Task: estimate the HSE06 hybrid DFT result for the Nb2V2C3 (001) surface (space group No. 12) (14.9 Å thick film).
Answer: computed band-gap energy 0.00 eV

Task: estimate the r2SCAN meta-GGA result for a neutral P vacancy (site 6 of 6) in InGaAl4P6 (space group P3m1) (36-atom cell) (remark: doubtful).
Answer: net spin magnetic moment per cell 1 Bohr magnetons

Task: estimate the HSE06 hybrid DFT result for Bi substituting for Te in BeZn3Te4 (space group I-42m) (1 in 16).
Answer: computed largest eigenvalue gap in the neighborhood of the Fermi level 2.079 eV and computed energy gap between occupied and unoccupied states 0.000 eV

Q: What does r2SCAN meta-GGA give for the point defect In(Pb) (site 1 of 2) in Pb3S2Te (space group No. 15) (1/18 substitution)?
A: The a-axis lattice constant is 7.495 Å, the unit-cell edge length c is 7.609 Å, the average distance from the dopant site to its 6 nearest neighbors is 2.995 Å and the change in cell volume per atom is 0.413 %.